## methylated amorphous SiO2 (a model of SiOCH), with 2.8 Si-CH3 and 1.4 OH per nm², carrying the product of C-H* + RuO4 → C-(RuO4·H)*, reaction RuO2(OH)(μ-O)* + H2 → (RuO2(OH)(μ-O)·H2)* (with its H-H bond parted), surface cell area 1.45 nm², p = 10 Pa
transition-state theory on HSE06-D3(BJ)//r²SCAN+rVV10 results
remark: not checked against measurements; a higher saddle may lie on the way; a spin crossing wasn't calculated; one patch of a glass that a learned potential made; the path was followed in a higher electronic state; the slab may have a lower form; with estimated vibrations
log10 of the forward rate constant from the adsorbed state (s⁻¹) at 250 °C: -2.4